When the recoil ejection of HfF from the surface of monoclinic HfO2(-111), bare before 0.8 nm⁻² of HF was added (kick along the outward normal to the group HfF as a whole with ligands that it shared with its neighbours, which has 6 Hf-O and 1 F-Hf bonds to the surface and whose Hf lies 1.71 Å below the highest atom, 1.31 nm² cell at 0 K) is calculated with RPBE on r2SCAN geometries (remark: not checked against measurements), the frozen-geometry removal energy E_rem of neutral HfF is 19.63 eV. When the recoil ejection of WO from the surface of W(110)-(2×1)-O, 0.5 ML O in threefold hollow sites (kick along the outward normal to the group WO as a whole with ligands that it shared with its neighbours, which has 10 W-W and 2 O-W bonds to the surface and whose W lies 1.20 Å below the highest atom, 1.13 nm² cell at 0 K) is calculated with r2SCAN meta-GGA (remark: this method missed its lab check on differences between elements' cohesive energies), the frozen-geometry removal energy E_rem of neutral WO is 12.01 eV. We ran RPBE on r2SCAN geometries on the recoil ejection of S from the surface of GaAs(100)-(2×2), ending in As-S pairs (kick along the outward normal to the S atom, which has 2 S-Ga and 1 S-As bonds to the surface and lies 0.35 Å below the highest atom, 1.28 nm² cell at 0 K) (remark: not checked against measurements) and found that its unrelaxed removal energy of neutral S (all atoms fixed) is 5.28 eV. We ran r2SCAN+rVV10 on r2SCAN geometries on the recoil ejection of F from the surface of AlN(0001) with an F to top-Al ratio of 3:4 (kick along the outward normal to the F atom, which has 1 F-Al bond to the surface and is outermost, 1.00 nm² cell at 0 K) (remark: not checked against measurements) and found that its unrelaxed removal energy of neutral F (all atoms fixed) is 7.05 eV.